When InScGaAlO6 (space group #8) is calculated with LAK (remark: doubtful: it includes the strain energy of another functional's geometry), the energy relative to the composition-weighted average of InGa2AlO6 and InSc2AlO6 in their Cm forms is -69.12 meV/atom.